Ni5 Pd1 (space group P-3m1), (10-10) surface plane, film 4.4 angstroms in thickness
functional: vdW-DF2
computed bandgap energy: 0.0 eV

Cl2 Cs1 Cu2 I1 (space group P2_1/m), (100) surface plane, film 21.2 angstroms in thickness
functional: DFT-PBEsol
specific surface energy: 0.1 J m⁻²

Ba2YbReO6 (space group Fm-3m), Cl substituting for O, 1 in 24
functional: DFT (r2SCAN)
a: 8.421 angstrom
mean nearest-neighbor distance dNN of the dopant site: 2.286 angstrom
lattice volume change on a per-atom basis: 3.066 %

Nb1 S2 Te2 W1, selenium substituting for sulfur (Se_S) (next to 2 Nb and 1 W) in a sheet, site fraction 1/12
functional: r²SCAN+SOC
remark: doubtful: it includes the strain energy of another functional's geometry
substitutional energy: 0.5 eV

LaTaN2O (space group Fmm2), C substituting for N (4-fold site), 1 in 12
functional: DFT (r2SCAN)
substitutional energy: 3.8 eV

Ge1 Mn4 S8 (space group R-3m), neutral manganese vacancy (V_Mn) (site 1 of 2), 26-atom simulation cell, with respect to the elemental phases
functional: r²SCAN+rVV10
formation enthalpy: 1.6 eV

Al1 Cr1 F6 (space group P-31c), neutral fluorine vacancy (V_F), 48-atom supercell
functional: DFT (r2SCAN)
remark: doubtful
computed energy of the lowest unoccupied state relative to the highest occupied state: 0.741 eV

LiH4PCO3 (space group P21/c)
functional: DFT-PBEsol
remark: doubtful: it includes the strain energy of another functional's geometry
formation energy per atom: -1.3 eV/atom

Ca3 Mn1 N3 (space group Cmcm), neutral nitrogen vacancy (V_N) (6-fold site), 56-atom simulation cell, with respect to the elemental phases
functional: DFT (r2SCAN)
formation enthalpy: 3.7 eV

Hg2 In2 Sr1 (space group I4/mmm), (100) surface plane, film 6.9 angstroms in thickness
functional: PET-OMat-S (machine-learned potential)
specific surface energy: 0.5 J m⁻²

In5AlP6 (space group C2)
functional: DFT (r2SCAN)
a: 13.03 angstrom
cell length b: 5.831 angstrom
lattice constant c: 8.247 angstrom

Hg1 In2 Te2 (space group P-1), neutral tellurium vacancy (V_Te) (6-fold site), 30-atom supercell
functional: SOGGA
electronic DOS in a window of about ±0.4 eV centered on the Fermi energy: 0.366 states/eV per atom